Computed values

Formula  Symmetry  Case  Theory  Remark  Result
Mg6Pd5HfBr36  C2, no. 5  lithium substitutional on magnesium (LiMg)  r²SCAN+rVV10, against HSE06's band edges  -  defect's deepest level, from the nearer band edge 0.85 eV; defect's acceptor level, above the valence-band top 0.85 eV
MgCd2Se2S  Cmc21, no. 36  arsenic substitutional on selenium (AsSe)  r²SCAN+rVV10, against HSE06's band edges  -  defect's deepest level, from the nearer band edge 1.02 eV; defect's donor level, below the conduction-band bottom 1.88 eV; defect's acceptor level, above the valence-band top 1.02 eV; defect's classical barrier to capture 1.02 eV; peak energy of the acceptor's emission 1.13 eV
chalcopyrite magnesium silicon arsenide  -  lithium substitutional on magnesium (LiMg)  r²SCAN, against HSE06's band edges  -  defect's deepest level, from the nearer band edge 0.04 eV; defect's acceptor level, above the valence-band top 0.04 eV
LiAgSiS3  P21/c, no. 14  phosphorus substitutional on sulfur (PS)  r²SCAN+rVV10, against HSE06's band edges  -  defect's deepest level, from the nearer band edge 1.36 eV; defect's acceptor level, above the valence-band top 1.36 eV; defect's classical barrier to capture 3.48 eV
CuAu-ordered GaSb0.5As0.5  P-4m2, no. 115  hydrogen in an interstitial position (H_i)  r²SCAN+rVV10, against HSE06's band edges  -  defect's deepest level, from the nearer band edge 0.17 eV; defect's donor level, below the conduction-band bottom 0.17 eV; defect's acceptor level, above the valence-band top 0.49 eV; formation energy of interstitial H⁺ at the valence-band top 1.53 eV
AlPoI  Pmn21  Be on Al's site  r²SCAN+rVV10, against HSE06's band edges  -  defect's deepest level, from the nearer band edge 0.56 eV; defect's acceptor level, above the valence-band top 0.56 eV; defect's classical barrier to capture 1.99 eV
orthorhombic inverse perovskite Sr3SiO  -  hydrogen in an interstitial position (H_i)  r²SCAN+rVV10, against HSE06's band edges  -  defect's deepest level, from the nearer band edge 0.13 eV; defect's donor level, below the conduction-band bottom 0.13 eV; defect's acceptor level, above the valence-band top 0.58 eV; formation energy of interstitial H⁺ at the valence-band top 0.37 eV
CuZn2AlTe4  I-42m, no. 121  lithium substitutional on zinc (LiZn)  a hydrogen-like model (on r²SCAN+rVV10's band mass)  a hydrogen-like estimate  defect's deepest level, from the nearer band edge 0.05 eV; defect's acceptor level, above the valence-band top 0.05 eV
HoZnPO  P63mc, no. 186  hydrogen in an interstitial position (H_i)  a hydrogen-like model (on r²SCAN's band mass)  a hydrogen-like estimate; 4f levels left out  defect's deepest level, from the nearer band edge 0.03 eV; defect's acceptor level, above the valence-band top 0.03 eV
AgSnF5  C2/c  In on Sn's site  r²SCAN, against HSE06's band edges  -  defect's deepest level, from the nearer band edge 1.48 eV; defect's acceptor level, above the valence-band top 1.79 eV; defect's classical barrier to capture 0.09 eV; peak energy of the acceptor's emission 0.57 eV
Bi2Te3  R-3m  interstitial H  r²SCAN+rVV10, against HSE06's band edges  relaxed again to a volume 8% larger than its try's  defect's deepest level, from the nearer band edge 0.04 eV; defect's donor level, below the conduction-band bottom 0.04 eV; defect's acceptor level, above the valence-band top 0.82 eV; formation energy of interstitial H⁺ at the valence-band top 1.07 eV
MgZnGeO4  P4122, no. 91  gold in an interstitial position (Au_i)  r²SCAN, against HSE06's band edges  -  defect's deepest level, from the nearer band edge 1.03 eV